{"compound": "Na₄HgP₂", "space_group": "R3̄m", "system": "-0.75% uniaxial strain along [0001]", "method": "HSE06@PBE", "computed minimum direct energy gap [eV]": 1.858}
{"compound": "CrRuP", "space_group": "Pnma", "method": "r2SCANh", "computed minimum direct energy gap [eV]": 0.627, "maximum site-projected spin moment [Bohr magnetons]": 3.481, "median optical transition energy [eV]": 2.513}
{"compound": "LiSeAsS", "space_group": "Cm", "method": "HSE03", "computed minimum direct energy gap [eV]": 0.917}
{"compound": "Sr₂SnF₈", "space_group": "C2/m", "method": "DFT-PBEsol", "computed minimum direct energy gap [eV]": 4.591}
{"compound": "LiYTi2O6", "space_group": "R3", "system": "+1% uniaxial strain along [11-20], other dimensions held", "method": "DFT-HSE06", "computed minimum direct energy gap [eV]": 4.850, "E_strained − E_unstrained [meV atom⁻¹]": 0.632, "uniaxial stress σ (positive in tension) [GPa]": 2.678}
{"compound": "GaBN₂", "space_group": "P6̄m2", "system": "at 1 GPa", "method": "TASK", "computed minimum direct energy gap [eV]": 2.814}
{"compound": "GeClF₃", "space_group": "Cmc2₁", "system": "at 4 GPa", "method": "r2SCAN+rVV10", "computed minimum direct energy gap [eV]": 5.048}
{"compound": "CuAlSiTe₄", "space_group": "I4̄", "method": "DD-RSH-CAM", "computed minimum direct energy gap [eV]": 2.282}
{"compound": "In₅GaAs₃Sb₃", "space_group": "Pmm2", "system": "-0.75% biaxial strain in the (100) plane", "method": "DFT-HSE06", "computed minimum direct energy gap [eV]": 0.230}
{"compound": "N-Nb2O5", "space_group": "C2/m", "experimental value": "Nb2O5 (orthorhombic, Pbam): band gap 3.5 eV", "method": "DFT-HSE06", "computed minimum direct energy gap [eV]": 3.612}
{"compound": "C₅H₄N₂O₃S₂", "space_group": "P1̄", "system": "at 1 GPa", "method": "optB88-vdW", "computed minimum direct energy gap [eV]": 2.230}
{"compound": "VPO5", "space_group": "P42/mbc", "system": "+1% uniaxial strain along [001]", "method": "DFT-PBEsol", "computed minimum direct energy gap [eV]": 1.810}
{"compound": "CI4", "space_group": "I-42m", "system": "-0.8% uniaxial strain along [110]", "method": "DFT (LDA)", "computed minimum direct energy gap [eV]": 0.621}
{"compound": "orthorhombic HgO", "method": "DFT (LDA)", "computed minimum direct energy gap [eV]": 1.629}
{"compound": "YScGaN₃", "space_group": "Imm2", "system": "at 5 GPa", "method": "DFT-PBEsol", "computed minimum direct energy gap [eV]": 1.518}
{"compound": "Li₂MgC₂O₆", "space_group": "R3̄", "method": "HSE06@PBE", "computed minimum direct energy gap [eV]": 7.357}